Computed values

When InGaAl3Sb5 (space group Imm2) is calculated with PET-MAD-S 1.6 (machine-learned potential), the lowest optical-branch frequency at the BZ center (negative for an imaginary mode) is 39.14 1/cm.
We ran SevenNet-l3i5 (machine-learned potential) on WRu3 (space group P6_3/mmc) and found that its lowest optical-branch frequency at the BZ center (negative for an imaginary mode) is 55.95 1/cm.
We ran rigid-ion Morse (force field) on Mg3Zn2O5 (space group C2/m) (+1.5% biaxial strain in the (010) plane) and found that its lowest optical-branch frequency at the BZ center (negative for an imaginary mode) is 141.8 1/cm.
When CaZn2In (space group Fm-3m) is calculated with PET-OMAD-S (machine-learned potential), the lowest optical-branch frequency at the BZ center (negative for an imaginary mode) is 116.1 1/cm.
When L12 TiPt3 (space group Pm-3m) is calculated with PET-OMat-S (machine-learned potential), the lowest optical-branch frequency at the BZ center (negative for an imaginary mode) is 100.9 1/cm.
We ran DFT (LDA) on KGaPH (space group P3m1) and found that its lowest optical-branch frequency at the BZ center (negative for an imaginary mode) is 115.9 1/cm, its direction-averaged optical dielectric constant is 6.796, its orientationally averaged refractive index in the long-wavelength limit is 2.607 and its optical birefringence (extraordinary minus ordinary) is -0.553.
When HfRh4Zn2Si (space group P4/mmm) is calculated with DFT-HSE06, the lowest optical-branch frequency at the BZ center (negative for an imaginary mode) is 101.7 1/cm.
When BeHg3S2Se2 (space group Fmm2) (-2% biaxial strain in the (001) plane) is calculated with SevenNet-0+D3(BJ) (machine-learned potential), the lowest optical-branch frequency at the BZ center (negative for an imaginary mode) is 19.63 1/cm.
When Ga2AlBP4 (space group P-42m) (on the lattice of Ga2AlBAs4) is calculated with DFT-r2SCAN, the lowest optical-branch frequency at the BZ center (negative for an imaginary mode) is 118.7 1/cm.
We ran DFT-HSE06 on Ca2La4Pb2ON (space group I4/mmm) and found that its lowest optical-branch frequency at the BZ center (negative for an imaginary mode) is 52.04 1/cm.
We ran DFT-PBEsol on TaIr5 (space group Cmmm) (+1.5% biaxial strain in the (001) plane) and found that its lowest optical-branch frequency at the BZ center (negative for an imaginary mode) is 107.6 1/cm.
We ran PET-MAD-S 1.6 (machine-learned potential) on SrCu2GaSn (space group Imm2) and found that its lowest optical-branch frequency at the BZ center (negative for an imaginary mode) is 73.01 1/cm.
When PdAuNiSn2 (space group P3m1) (+1% biaxial strain in the (10-10) plane) is calculated with DFT-HSE06, the lowest optical-branch frequency at the BZ center (negative for an imaginary mode) is 57.67 1/cm.
We ran optB88-vdW on Ni3SnN (space group Pm-3m) (-3% biaxial strain in the (111) plane) and found that its lowest optical-branch frequency at the BZ center (negative for an imaginary mode) is -88.57 1/cm.
We ran MACE-MPA-0+D3(BJ) (machine-learned potential) on Na2ThBr6 (space group P-31m) and found that its lowest optical-branch frequency at the BZ center (negative for an imaginary mode) is 28.46 1/cm.
When hexagonal diamond Sn (space group P63/mmc) is calculated with PET-OMAD-S (machine-learned potential) (remark: metallic, and in good metals electrons carry most of the heat; the lattice part leaves out scattering by electrons, so may be too high), the lowest optical-branch frequency at the BZ center (negative for an imaginary mode) is 27.10 1/cm, the direction-averaged lattice contribution to the thermal conductivity at room temperature is 7.430 W m-1 K-1, the lattice thermal conductivity perpendicular to the c axis at room temperature is 7.170 W m-1 K-1, the phonon thermal conductivity along the c-axis at room temperature is 7.952 W m-1 K-1 and the κ_l,avg (300 K, no isotope scattering) is 7.657 W m-1 K-1. In experiments on Sn (I41/amd), the thermal conductivity is 62.2 W/(m K) (solid metal), the thermal conductivity is 0.743 W/(cm K) (in the basal plane, 298.2 K) and the thermal conductivity is 0.516 W/(cm K) (along c, 298.2 K).